When the CoSi2/Al0.75Sc0.25N/CoSi2 stack in short circuit ((0001)-oriented wurtzite film, Si-terminated (111) electrodes) (8 cation planes thick, ordered alloy with zigzag chains of the rarer cation, fluorite-type CoSi2 strained to fit the film, abrupt single-domain model, planes counted from the interface that the polarization points away from) is calculated with r²SCAN+rVV10 (remark: not checked against measurements; an electrode reconstructed), the cation ⟨q_Bader⟩ in cation layer 7 is 2.27 e and the cation ⟨q_Bader⟩ in cation layer 8 is 2.19 e. When the Mo/o-Hf0.5Zr0.5O2/Mo stack in short circuit ((001)-oriented Pca2_1 film, (110)-oriented metal) (8 cation planes thick, ordered alloy, bcc Mo strained to fit the film, abrupt single-domain model, polarization counted from cubic fluorite, polarized from bottom to top, with one O vacancy between cation planes 2 and 3 from the bottom, on a site that is threefold in the bulk, one per 79 Å², neutral cell, planes counted from the interface that the polarization points away from) is calculated with r²SCAN+rVV10 (remark: not checked against measurements), the cation ⟨q_Bader⟩ in cation layer 7 is 2.66 e and the cation ⟨q_Bader⟩ in cation layer 8 is 2.25 e. We ran r²SCAN+rVV10 on a wurtzite-phase AlN(0001) layer between two tungsten (110) contacts held at the same potential (8 cation planes thick, bcc W strained to fit the film, abrupt single-domain model, planes counted from the interface that the polarization points away from) (remark: not checked against measurements) and found that its cation ⟨q_Bader⟩ in cation layer 7 is 2.39 e and its cation ⟨q_Bader⟩ in cation layer 8 is 2.20 e. When a ferroelectric o-phase (Pca21) Hf0.5Zr0.5O2 (001) layer between two grounded Ti-terminated TiN (111) contacts (8 cation planes thick, ordered alloy, rock-salt TiN strained to fit the film, abrupt single-domain model, polarization counted from cubic fluorite, polarized from bottom to top, with one O vacancy in the outermost layer at the bottom interface, one per 79 Å², neutral cell, planes counted from the interface that the polarization points away from) is calculated with r²SCAN+rVV10 (remark: not checked against measurements; the film became distorted at an interface), the cation ⟨q_Bader⟩ in cation layer 7 is 2.54 e and the cation ⟨q_Bader⟩ in cation layer 8 is 1.96 e.